Q: What does GGA-PBEsol give for Ge3Sn (P-3m1) (biaxial ε∥ = -0.8%, (0001) plane)?
A: The strain energy is 1.661 meV/atom and the ⟨σ∥⟩ (tension positive) is -1.175 GPa.

Q: What does SevenNet-l3i5 (machine-learned potential) give for SnCSi2O8 (C2) (at p = 6 GPa)?
A: The average volume per atom is 11.2 Å³ per atom.